Computed values

Compound	System	Functional	Remark	Result
Ge	V_Ge–V_Ge, lowest-energy structure taken separately for each charge	HSEsol	the spin is unsure	lowest eigenvalue of the elastic dipole tensor in charge state 0 (positive for lattice expansion) -20.4 eV; middle principal value of the elastic dipole tensor Pij at q = 0 (positive = expands the crystal) -20.4 eV; maximum eigenvalue of the elastic dipole tensor Pij for q = 0 (positive = expansive) -2.4 eV
amorphous indium-gallium oxide (1:1 In:Ga)	O atom (bonded to 2 In and 1 Ga; 3.17 Å from the defect) at an O vacancy holding one H (charge +1; as H on metal; the missing O was bonded to 1 In and 2 Ga; nearest metals Ga at 1.6 Å, In at 2.2 Å, Ga at 2.8 Å, In at 3.4 Å and Ga at 3.6 Å)	DFT-r2SCAN	such values missed their lab check; a learned potential made the glass; includes a lasting rearrangement of the glass	¹⁷O quadrupole coupling constant (C_Q) 5.20 MHz; ηQ 0.18
unsupported (100) nanosheet comprising 6 cationic layers of orthorhombic Pca21-HfO₂	polar axis c, 1×2 cell, bare, 1 Al for Hf and 1 F for O per 51 Å² cell, dopants in the outermost cation layer	one-shot HSE06 on r2SCAN+rVV10 orbitals and geometries	the same calculation in r2SCAN+rVV10 missed its lab check; the doped film is only metastable with the dopants in the middle; includes a rearrangement of a face with the dopants in the middle	energy change on moving Al from the slab center to the given site (negative if downhill) -1.434 eV per Al
CH adsorbed on the Al-terminated Ni₂Al₃(101̄1) surface	-	r2SCAN+rVV10//rev-vdW-DF2	the same calculation in rev-vdW-DF2 missed its lab check	formation energy (reference species: CH₄(g), H₂(g)) 0.00 eV